r2SCAN predicts that an O atom (neighbours Ga at 1.84 Å (which has 4 O), Zn at 1.91 Å (4 O), Zn at 1.97 Å (5 O), In at 2.63 Å (4 O); H at 2.05 Å; 2.05 Å from the defect) at an O vacancy holding one H (charge -1; as H on metal; the missing O was bonded to 1 In, 2 Ga and 1 Zn; nearest metals Zn at 1.6 Å, In at 2.0 Å, Ga at 2.3 Å, In at 3.2 Å and Ga at 3.4 Å) in amorphous InGaZnO4 of low density (5.24 g/cm³) (remark: not checked against measurements; a learned potential made the glass; it may ionize in a larger cell; metals trap two of the electrons, and in HSE06 such forms are almost never as stable as charge +1; without the cell's charged background, about 0.2 eV higher per unit of positive charge; with the core hole its sign may differ) has an initial-state ΔBE(O 1s) vs. the O mean in the defect-free film of -0.36 eV and an initial-state O 1s core-level binding energy shift relative to the same atom in the defect-free structure of -1.07 eV.